Computed values

Q: What does DFT-PBEsol give for grain boundary diffusion of Be along the Σ5 (210)[001] symmetric tilt grain boundary in fcc Rh (remark: the same calculation in r2SCAN missed its lab check)?
A: The Be interstitial(cy) migration barrier along [001] is 1.84 eV and the Be interstitial(cy) migration barrier along [1-20] is 2.56 eV.